bare, smooth C49-ZrSi2 (110) facet ending in a silicon layer, cut with its top layer 0.37 Å above the next (Si) layer, primitive surface cell; r²SCAN (remark: not checked against measurements); electron interband reflection coefficient 0.22
bare, smooth C40-VSi2 (10-10) facet ending in a vanadium layer, cut with its top layer 0.64 Å above the next (Si) layer, primitive surface cell; r²SCAN (remark: not checked against measurements); electron interband reflection coefficient 0.15
atomically smooth, adsorbate-free Pd-terminated Pd2Si(11-20) with the Fe2P structure, cut with its top layer 0.69 Å above the next (Si) layer, primitive surface cell; r²SCAN (remark: not checked against measurements); electron interband reflection coefficient 0.24
Al-terminated C15 Al2Ca(100) with a flat, clean surface, primitive surface cell; r²SCAN (remark: not checked against measurements); electron interband reflection coefficient 0.36
Al-terminated D513 Ni2Al3(0001) with a flat, clean surface, cut with its top layer 1.44 Å above the next (Al) layer, primitive surface cell; r²SCAN (remark: not checked against measurements); electron interband reflection coefficient 0.16